Calculated properties

Within r2SCAN, a (11-20)-oriented Sc2N surface [R-3m, no. 166] (6.4 Å thick film) is found to have a surface energy of 1.8 J/m².

Pb substituting for W in scheelite-type BaWO4 [I41/a] (12.5% Pb) was studied in HSE06, where its calculated widest gap near the Fermi level equals 2.032 eV, its calculated gap between filled and empty levels equals 1.357 eV, its net spin moment of the cell equals 2 μB and its largest spin moment on one atom equals 0.820 μB.